Calculated properties

## thermal ALD Rh on Rh(100), pulse sequence [RhCl(PF3)2]2 → Si2H6, doses: 10 Pa for 2 s then 100 Pa for 10 s, with 5 s purges
a mean-field microkinetic model on RPBE//rev-vdW-DF2 (worse than guessing on published processes) results
remark: this model missed its lab check; some by-products' volatility is assumed; unlimited, CVD-like growth from an endless supply of gas, with solid Rh2Si favoured; growth counts as unlimited only by its amount, and may be saturated
net per-cycle Rh growth at 200 °C: 30 atoms/nm²